orthorhombic HfCuTlS3 (No. 63), temperature: 900, carriers: electrons, doping: 19
functional: AMSET, without screening, in r²SCAN with spin-orbit coupling
mobility of electrons at 900 K by AMSET: 3 cm²/(V s)
Seebeck coefficient with 10¹⁹ electrons per cm³ at 900 K by AMSET: -555 μV/K
peak power factor with electrons at 900 K by AMSET: 13.4 μW/(cm K²)